Formula; Case; Method; Remark; Result
dissociation of adsorbed CH3OH into adsorbed CH2OH and H on the Ir(111) surface precovered with 1.9 MeCp ligands per nm²; slab cell with a surface area of 1.61 nm²; RPBE//rev-vdW-DF2; not checked against measurements; reaction energy for separately adsorbed reactants and products 0.35 eV
the reaction EtCpH* → (EtCp)* + H* on Ni/Si-terminated NiSi(111) precovered with 1.9 (EtCp) per nm²; 1.54 nm² cell, EtCpH: 1-ethylcyclopentadiene; optB88-vdW//rev-vdW-DF2; not checked against measurements; reaction energy for separately adsorbed reactants and products -0.66 eV
(110) surface of germanium with one F atop every top-layer Ge atom; "etch step (*Ge)(*GeF)GeF2 + F(g) → (*Ge)GeF3 + *GeF• (F• breaking the Ge-Ge chain bond; once the site has reacted with 1 F2), 1.36 nm² slab cell"; RPBE//r2SCAN+rVV10; not checked against measurements; "energy change from the separated reactants to the product -2.78 eV; energy of reaction at the most stable site found, referenced to the separated reactants -2.88 eV"
SiHOC(CH3)(CHC(CH3)(O))* → SiOC(CH3)(CHC(CH3)(O))* + H* on Pt(111); -; RPBE//rev-vdW-DF2; not checked against measurements; reaction energy for separately adsorbed reactants and products 0.08 eV
SiBr3* → SiBr2* + Br* on the Mo/Si-terminated (110) surface of tetragonal MoSi2; -; r2SCAN+rVV10//rev-vdW-DF2; not checked against measurements; reaction energy for separately adsorbed reactants and products -0.38 eV
the reaction CH2* → CH* + H* on Al-terminated NiAl(100); -; r2SCAN+rVV10//rev-vdW-DF2; not checked against measurements; reaction energy for separately adsorbed reactants and products 0.01 eV
reaction Ti(HN(CH3)2)(N(CH3)2)(NH2)(Cp)* → Ti(N(CH3)2)(NH2)(Cp)* + HN(CH3)2* on N/Ti-terminated TiN(100); -; RPBE//rev-vdW-DF2; this method puts whole depositions too far uphill; reaction energy for separately adsorbed reactants and products -1.49 eV
splitting of chemisorbed CH3NH2 into adsorbed CH2NH2 and a hydrogen adatom on Al-terminated Ni2Al3(10-11); -; RPBE//rev-vdW-DF2; not checked against measurements; reaction energy for separately adsorbed reactants and products -0.36 eV